Simulation summary

Task: estimate the PBEsol+D3 result for HgZn3Se2Te2 (R3m, rhombohedral).
Answer: volume per atom 27 Å3/atom